Computed values

When Ti₂RuAl₃ (P6₃/mmc, No. 194) is calculated with DFT-PBEsol, the volume per atom is 15.2 Å³ per atom.
When the (001) surface of HfTaC2 (P4/nmm) (9.0 Å film) is calculated with DFT (r2SCAN), the mean nearest-neighbour (NN) spacing is 2.214 Å, the vertical distance between the film's topmost and bottommost nuclei is 6.735 Å and the minimum interatomic distance is 2.185 Å.
We ran hybrid DFT (HSE06) on the Cd₂OS(110) surface (I4̄2d, No. 122) (5.8 Å thin film) and found that its E_vac − E_VBM is 6.40 eV.
We ran N12 on an As_Co center in L10 CoPt (P4/mmm, No. 123) (on 1 of 16 sublattice sites) and found that its density of states within about 0.4 eV of the Fermi energy is 1.210 states/eV per atom, its spin polarization near the Fermi level is -60.44 % and its maximum local spin moment is 1.808 Bohr magnetons.
When the (010) surface of BaAu2GeTe4 (I222) (4.0 Å film) is calculated with hybrid DFT (HSE06), the calculated minimum direct band gap is 2.268 eV.
We ran HISS+SOC on a 2D slab of Ag₂TeI₆ (P3̄1m, No. 162) (4-layer-thick film) and found that its calculated minimum direct band gap is 1.919 eV.
When ZrNi₅Pt₃ (Imm2, No. 44) is calculated with DFT (r2SCAN), the formation enthalpy is -0.36 eV/atom.
When CoAl (P2₁3, No. 198) is calculated with DFT (r2SCAN), the polycrystalline shear modulus in the Voigt-Reuss-Hill approximation is 107.6 GPa, the Young's modulus E in the Hill approximation is 269.8 GPa, the c11 is 336.0 GPa, the c12 is 105.6 GPa, the c44 is 102.8 GPa and the Poisson's ratio (Voigt–Reuss–Hill average) is 0.254. Experiment gives CoAl (B2, Pm-3m) a Young's modulus of 300 GPa (250 K).
When Ti₄S₆TeSe (Cm, No. 8) is calculated with HSE06+D3(BJ), the density of states within about 0.4 eV of the Fermi energy is 0.144 states/eV per atom.
We ran DFT (r2SCAN) on the Fe₄CoAl(110) surface (P4/mmm, No. 123) (7.9 Å thin film) and found that its mean nearest-neighbour (NN) spacing is 2.414 Å, its vertical distance between the film's topmost and bottommost nuclei is 6.990 Å and its minimum interatomic distance is 2.363 Å.
When a Ta_Cr center in Cr₃Ir (Pm3̄n, No. 223) (on 1 of 24 sublattice sites) is calculated with hybrid DFT (HSE06), the density of states within about 0.4 eV of the Fermi energy is 0.824 states/eV per atom.
We ran PET-MAD-S 1.6 (machine-learned potential) on a neutral Cu-on-Al antisite (14-fold site) in Rh4CuAl3 (Pmmm) (32-atom cell, from the pure elements) and found that its defect formation enthalpy ΔH_f is 2.50 eV.
When In₅AlAs₆ (R3, No. 146) is calculated with DD-r2SCANH, the calculated width of the largest electronic gap close to E_F is 0.890 eV and the calculated energy gap between occupied and unoccupied states is 0.890 eV.
When the CrCdO₆I(112̄0) surface (P312, No. 149) (10.2 Å thin film) is calculated with DFT (r2SCAN) (remark: not the ground state), the E_vac − E_VBM is 6.18 eV.
When Al substituting for Fe in Nb2Fe3Co (P63/mmc) (1 in 18) is calculated with DFT (r2SCAN), the lattice constant a is 4.892 Å, the cell length c is 7.897 Å, the average distance from the impurity site to the 6 nearest atoms is 2.476 Å and the relative change in mean atomic volume is 0.389 %.
When a neutral Mg-on-In antisite in Mg2InN (R-3m) (28-atom cell) is calculated with SCAN, the density of states within about 0.4 eV of the Fermi energy is 0.230 states/eV per atom.
When the Co₂AgCu(100) surface (I4/mmm, No. 139) (8.9 Å thin film) is calculated with DFT (LDA) (remark: doubtful), the density of states within about 0.2 eV of the Fermi energy is 1.360 states/eV per atom and the spin polarization near the Fermi level is -77.85 %.
We ran hybrid DFT (HSE06) on the (100) surface of SrPd2Au4 (I4/mmm) (3.5 Å film) and found that its calculated E_g is 0.00 eV.
When an Ag_Ni center in alpha-K₃NiO₂ (on 1 of 4 sublattice sites) is calculated with hybrid DFT (HSE06), the lattice constant a is 6.096 Å, the cell length c is 13.95 Å, the average distance from the impurity site to the 2 nearest atoms is 1.989 Å and the relative change in mean atomic volume is 1.392 %.
When MoSiC₂ (P4̄m2, No. 115) is calculated with rSCAN, the density of states within about 0.4 eV of the Fermi energy is 0.630 states/eV per atom.
When a Sb_Se center (site 4 of 8) in Cd₇HgSe₈ (P3m1, No. 156) (on 1 of 24 sublattice sites) is calculated with DFT (r2SCAN), the calculated width of the largest electronic gap close to E_F is 0.367 eV and the calculated energy gap between occupied and unoccupied states is 0.000 eV.
We ran r2SCAN+SOC on a neutral W vacancy (site 2 of 3) in Nb11W5 (Pm-3m) (32-atom cell, W-rich) (remark: doubtful: it includes the strain energy of another functional's geometry) and found that its defect formation enthalpy ΔH_f is 3.40 eV.
When a Sc_Co center in CoSn₂ (I4/mcm, No. 140) (on 1 of 8 sublattice sites) is calculated with DFT-PBEsol, the density of states within about 0.4 eV of the Fermi energy is 0.614 states/eV per atom.
When In substituting for Ti in AlB2-type TiB2 (P6/mmm) (1 in 8) is calculated with optB88-vdW, the density of states within about 0.4 eV of the Fermi energy is 0.167 states/eV per atom.
When In₇GaSe₅S₃ (P3m1, No. 156) is calculated with M05-2X, the calculated width of the largest electronic gap close to E_F is 3.439 eV and the calculated energy gap between occupied and unoccupied states is 3.439 eV.
We ran DFT (r2SCAN) on Si substituting for As (site 2 of 3) in In8As3Sb5 (Cm) (1 in 9) and found that its energy of substitution is 1.52 eV.
When the RhPd(112̄0) surface (P3m1, No. 156) (8.1 Å thin film) is calculated with DFT (r2SCAN), the mean nearest-neighbour (NN) spacing is 2.609 Å, the vertical distance between the film's topmost and bottommost nuclei is 6.812 Å and the minimum interatomic distance is 2.510 Å.
We ran PET-OMat-S (machine-learned potential) on Zr₃CN (Imm2, No. 44) and found that its incompressibility is 164 GPa.
When W₂HfTiSi₂Ge₆ (C2, No. 5) is calculated with DFT (r2SCAN), the reflectance (589 nm) is 52.46 %, the real part of the complex refractive index at 589 nm is 4.283, the imaginary refractive index (589 nm) is 2.852, the real part of the complex refractive index at 193 nm is 1.938 and the imaginary refractive index (193 nm) is 3.343.
We ran DFT-PBEsol on the In₂AlN₂As(100) surface (Imm2, No. 44) (3.7 Å thin film) and found that its E_vac − E_VBM is 5.40 eV.
We ran DFT-PBEsol on Sr8Te3SeH8 (C2/m) (remark: doubtful: it relaxed to a cell whose proportions differ from the given one's by over 8%) and found that its harmonic mean of the directional hole effective masses is 0.592 m_0 and its excess enthalpy over a mechanical mixture of I4/mmm Sr₂TeH₂ and I4/mmm Sr₂SeH₂ is 5.856 meV atom⁻¹.
When TaRuRh₂ (Cmcm, No. 63) is calculated with rVV10, the density of states within about 0.4 eV of the Fermi energy is 0.889 states/eV per atom and the excess enthalpy over a mechanical mixture of P63/mmc TaRh₃ and P63/mmc TaRu₃ is -5.772 meV atom⁻¹.